Computed values

compound	symmetry	functional	net spin moment [μ_B/atom]
trigonal SnSb4Se4	P-3m1, trigonal	optB86b-vdW	0.00
SrRhAl	P4/nmm	DFT-r2SCAN	0.00